Computed values

reaction Rh(C2H4)2(Cp)* → Rh(C2H4)(Cp)* + C2H4* on Rh(211) precovered with 1.7 (Cp) per nm², slab area 1.78 × 10⁻¹⁴ cm² per cell by harmonic transition-state theory on rev-vdW-DF2 (remark: this method missed its lab check on clean surfaces' barriers; the layer rearranges into a higher form than its reference, and a lower one may exist; an adsorbate's ring lies on the surface, and has nearly left its metal; an adsorbed state may be short-lived; the search may have missed a lower arrangement of the layer; may be too fast, as any rise to the separated fragments isn't counted) → log10 k_fwd (s⁻¹) at 200 °C 12.5, log10 k_fwd (s⁻¹) at 300 °C 12.5, log10 k_fwd (s⁻¹) at 400 °C 12.5
*Mo(C6H6)(CO)3 → *Mo(C6H6)(CO)2 + *CO on Mo(110) (CO precoverage 9.1 nm⁻²), slab area 1.75 × 10⁻¹⁴ cm² per cell by harmonic transition-state theory on RPBE//rev-vdW-DF2 (remark: the barrier may be too high, as the path starts above the reactants' lowest state; may be too fast, as any rise to the separated fragments isn't counted) → log10 k_fwd (s⁻¹) at 200 °C -7.1, log10 k_fwd (s⁻¹) at 300 °C -3.4, log10 k_fwd (s⁻¹) at 400 °C -0.8
surface reaction CH2C(O)O* + O* ⟶ CHC(O)O* + OH* on the Ir(100) slab by harmonic transition-state theory on r2SCAN+rVV10//rev-vdW-DF2 (remark: the same calculation in rev-vdW-DF2 missed its lab check on barriers) → log10 k_fwd (s⁻¹ per site, unit coverages) at 200 °C 1.1, log10 k_fwd (s⁻¹ per site, unit coverages) at 300 °C 3.1, log10 k_fwd (s⁻¹ per site, unit coverages) at 400 °C 4.6, log10 of the reverse rate constant in s⁻¹ at 300 °C, per site at unit coverages 0.4
reaction Al(EtCp)* → Al* + (EtCp)* on Al/Ru-terminated RuAl(110) by harmonic transition-state theory on RPBE//rev-vdW-DF2 (remark: the barrier may be too low, as DFT didn't follow the whole path; DFT didn't follow the whole path) → log10 k_fwd (s⁻¹) at 200 °C 2.2, log10 k_fwd (s⁻¹) at 300 °C 4.0, log10 k_fwd (s⁻¹) at 400 °C 5.3, log10 of the reverse rate constant in s⁻¹ at 300 °C, per site at unit coverages 8.3, base-10 logarithm of the reactive sticking coefficient at 300 °C 0.0
reaction Ru(EtCp)(dmpd)* + O* → Ru(dmpd)* + cyclo[C(CH2CH3)(O)CHCHCHCH]* on Ru(10-15) precovered with 5.9 O per nm², 1.69 nm² cell, dmpd: 2,4-dimethylpentadienyl by harmonic transition-state theory on RPBE//rev-vdW-DF2 (remark: the layer rearranges into a higher form than its reference, and a lower one may exist; the barrier may be far too high, as the path may not begin at the reactant's lowest pose; the search may have missed a lower arrangement of the layer; the barrier may be too low, as DFT didn't follow the whole path; DFT didn't follow the whole path; the saddle is mainly another motion than the bond's breaking; may be too fast, as any rise to the separated fragments isn't counted) → log10 k_fwd (s⁻¹ per site, unit coverages) at 200 °C -31.0, log10 k_fwd (s⁻¹ per site, unit coverages) at 300 °C -23.4, log10 k_fwd (s⁻¹ per site, unit coverages) at 400 °C -18.1
reaction Al(N(CH3)2)I* → Al(N(CH3)2)* + I* on Al/Cu-terminated θ-CuAl2(101) by harmonic transition-state theory on rev-vdW-DF2 (remark: this method missed its lab check on barriers; the surface itself rearranges) → log10 k_fwd (s⁻¹) at 200 °C 9.1, log10 k_fwd (s⁻¹) at 300 °C 9.7, log10 k_fwd (s⁻¹) at 400 °C 10.1, log10 of the reverse rate constant in s⁻¹ at 300 °C, per site at unit coverages 9.5
the reaction Ni(CH2CHCH2)(Cp)* → Ni(cyclo[CCHCHCHCH])(CH2CHCH2)* + H* on Al/Ni-terminated NiAl(110) precovered with 4.3 C2H5 per nm², 0.94 nm² cell by harmonic transition-state theory on optB88-vdW//rev-vdW-DF2 (remark: the same calculation in rev-vdW-DF2 missed its lab check on clean surfaces' barriers; the layer rearranges into a higher form than its reference, and a lower one may exist; may be too fast, as any rise to the separated fragments isn't counted) → log10 k_fwd (s⁻¹) at 200 °C -0.7, log10 k_fwd (s⁻¹) at 300 °C 1.5, log10 k_fwd (s⁻¹) at 400 °C 3.1, log₁₀ of the reaction probability per gas-surface collision at 300 °C, without blocking by the layer -11.8